Computed values

PET-OMat-S+D3(BJ) (machine-learned potential) gives Lu1 Ni1 P1 [F-43m] a Hill shear modulus of 74.25 GPa, a Young's modulus E in the Hill approximation of 189.1 GPa, a C11 of 256.1 GPa, a C12 of 80.81 GPa, a C44 of 66.44 GPa and a ν_VRH of 0.274. SevenNet-l3i5 (machine-learned potential) predicts that Mo1 N2 Zr1 [P-3m1] has a Hill shear modulus of 87.49 GPa, a Young's modulus E in the Hill approximation of 241.4 GPa, a C11 of 411.3 GPa, a C12 of 239.7 GPa, a C13 of 320.6 GPa and a C33 of 496.6 GPa. r2SCAN0 gives orthorhombic BaTiO3 a calculated min. direct gap of 5.463 eV. In the lab, BaTiO3 (P4mm) shows a smallest direct gap of 3.05 eV (298 K, optical absorption). r2SCAN+SOC predicts that Cl6 Cs2 Li1 Y1 [P4/mmm] (P4/mmm order with 33% unlike pairs) (remark: doubtful: it includes the strain energy of another functional's geometry) has a ΔE relative to the Fm-3m configuration of 77.11 meV atom⁻¹. PBE predicts that epsilon-Ag3Sn (+1.5% biaxial strain in the (001) plane, other dimensions held) has a mean nearest-neighbour (NN) spacing of 2.992 Å, a shortest Sn–neighbor distance in the first coordination shell of 3.010 Å and a distance from Sn to its farthest first-shell neighbor of 3.090 Å. r2SCAN predicts that Ca1 Cd1 O4 Zn2 [Amm2] (+1.5% biaxial strain in the (010) plane) has an electron band mass of 0.24 m_e. PBEsol predicts that ordered Hf0.25Zr0.5Ti0.25O2 [I-42m] (-1% biaxial strain in the (110) plane) has a cell parameter a of 5.025 Å, a c-axis lattice parameter of 10.26 Å, a ρ of 6.882 g/cm^3, a mean nearest-neighbour (NN) spacing of 1.974 Å, a shortest Hf–neighbor distance in the first coordination shell of 2.152 Å and a distance from Hf to its farthest first-shell neighbor of 2.200 Å. PBEsol gives K1 O6 Ti1 Zr2 [P4/mmm] a magnetic moment of 0.1 Bohr magnetons per atom.